Compound & Theory & r(C–H) within the adsorbate [Å] & r(C–Si) within the adsorbate [Å] & Maximum Si-I bond length within the adsorbate [Å] \\
\hline
SiI3CH3 adsorbed on Si-terminated hexagonal MoSi2(10-11) & rev-vdW-DF2 & 1.10 & 1.86 & 2.49 \\